First-principles data

CdC2O4 (P21/c, #14) by r2SCAN => electron m* (∥ c) 2.2 m₀, electron effective mass along [010] 5.4 m₀, effective electron mass along a* 38 m₀